First-principles data

GGA-PBE run on FeNi in Pnma, #62 finished: calculated density = 8.38 g/cc, signed distance to the hull of all other phases (positive above) = 59 meV atom⁻¹, cohesive energy = 4.84 eV per atom, DOS at the Fermi level = 0.93 per eV per atom [observed: FeNi (tetrataenite, P4/mmm): density 8.275 g/cm³ (calculated from cell)]